Simulation summary

(NO)(BF4) [Pnma] by BSE on r2SCAN => linear dichroism of the O K edge 10.49 Mb, depth of the O K edge's first peak under the conduction band by the Bethe-Salpeter equation 7.7 eV
Ga2OSe2 [Cmc2_1] by BSE on r2SCAN => linear dichroism of the O K edge 3.35 Mb, depth of the O K edge's first peak under the conduction band by the Bethe-Salpeter equation -0.2 eV
Mg3Nb6O11 [P-3m1] by BSE on r2SCAN => linear dichroism of the O K edge 0.41 Mb, depth of the O K edge's first peak under the conduction band by the Bethe-Salpeter equation 0.8 eV
(OF2)(CF4) [Cmc2_1] by BSE on r2SCAN => linear dichroism of the O K edge 22.60 Mb, depth of the O K edge's first peak under the conduction band by the Bethe-Salpeter equation 9.9 eV
WSbOF9 [P4/n] by BSE on r2SCAN => linear dichroism of the O K edge 6.09 Mb, depth of the O K edge's first peak under the conduction band by the Bethe-Salpeter equation 4.3 eV
Li3(O2)F [R-3m] by BSE on r2SCAN => linear dichroism of the O K edge 17.16 Mb, depth of the O K edge's first peak under the conduction band by the Bethe-Salpeter equation 6.1 eV
IrV3O9 [C2/c] by BSE on r2SCAN => linear dichroism of the O K edge 1.75 Mb, depth of the O K edge's first peak under the conduction band by the Bethe-Salpeter equation -0.4 eV
Li2Ca(O2)2 [C2/m] by BSE on r2SCAN => linear dichroism of the O K edge 16.24 Mb, depth of the O K edge's first peak under the conduction band by the Bethe-Salpeter equation 4.7 eV